Simulation summary

zirconium titanate (P-42₁m), (100) face, 7.1-Å-thick slab | LDA | E_vac − E_VBM: 7.8 eV
CaAl₂Se₄ (I422), (100) face, 3.7-Å-thick slab | HSE06 | E_vac − E_VBM: 6.6 eV
Cs₂Ga₂As₂O, (110) slab, approximately 8 Å thick, indexed in the ordered unit cell, with Rb on the outermost Cs sites | TASK | E_vac − E_VBM: 3.2 eV
Ge₃Si₂C (P3m1), (11-20) face, 9.3-Å-thick slab | PBEsol | E_vac − E_VBM: 4.6 eV
Cs₂PdTe₂ (Immm), (010) face, 12.3-Å-thick slab | HSE06 | E_vac − E_VBM: 4.0 eV
YNbN₂O (Pmc2₁), (010) face, 6.2-Å-thick slab | PBEsol | E_vac − E_VBM: 5.4 eV
MgHgBeS3 (P3m1), (11-20) surface, 5.8 Å film | HSE06@PBE | E_vac − E_VBM: 6.5 eV
LaCuO₃ (Pbcm), (110) face, 7.6-Å-thick slab | r2SCAN | E_vac − E_VBM: 4.4 eV
RbLiZnO2 (C2/m), (100) surface, 14.3 Å film | r2SCAN | E_vac − E_VBM: 2.9 eV
BaCaAsF, (101) slab, approximately 8 Å thick, indexed in the ordered unit cell, with Zn on the outermost Ca sites | HSE06 | E_vac − E_VBM: 4.5 eV
InCrS₃, neutral vacancy on the S sublattice (V_S) (next to 1 Cr and 2 In) in a sheet, 20-atom supercell | PBEsol (remark: doubtful: this method may have relaxed the cell to another structure than the given one) | E_vac − E_VBM: 5.8 eV
In₃Ga₂PSb₄ (Imm2), (100) face, 4.4-Å-thick slab | PBEsol | E_vac − E_VBM: 4.7 eV